First-principles data

[PBEsol] orthorhombic NbTaAl2O8 (Imm2): bulk modulus B0 = 224 GPa
[PBEsol] cubic Sr2Ge (Fm-3m): bulk modulus B0 = 30 GPa
[PBEsol] orthorhombic La2P (Pnnm): bulk modulus B0 = 36 GPa
[PBEsol] orthorhombic Ta3WC4 (Amm2): bulk modulus B0 = 247 GPa
[PET-OMAD-S (machine-learned potential)] monoclinic PbSi4C3Ge2 (Cm): bulk modulus B0 = 121 GPa
[r2SCAN] ZrCo3Si2 (P6/mmm): bulk modulus B0 = 219 GPa
[SevenNet-0 (machine-learned potential)] monoclinic CdZnBe2S4 (Pc): bulk modulus B0 = 69 GPa
[PET-OMAD-S (machine-learned potential)] orthorhombic Sc2B3C (Imm2): bulk modulus B0 = 200 GPa
[N12] tetragonal CuNa4KO2Se (P4/mmm): bulk modulus B0 = 36 GPa
[PBEsol] tetragonal GaNb2Sb3 (P-4m2): bulk modulus B0 = 127 GPa
[MACE-MPA-0 (machine-learned potential)] cubic AgLaSrGe (F-43m): bulk modulus B0 = 44 GPa
[PBEsol] orthorhombic BiSbO3 (Pna2_1): bulk modulus B0 = 27 GPa
[PBEsol] rhombohedral Bi2PdBaO6 (R3): bulk modulus B0 = 75 GPa
[PBEsol] hexagonal Al3CoRu2Ti3 (P-62m): bulk modulus B0 = 173 GPa
[PET-MAD-S 1.6 (machine-learned potential)] Ba2CaSb2 (P-3m1): bulk modulus B0 = 29 GPa
[PET-MAD-S 1.6 (machine-learned potential)] triclinic W8TaZr (P-1): bulk modulus B0 = 209 GPa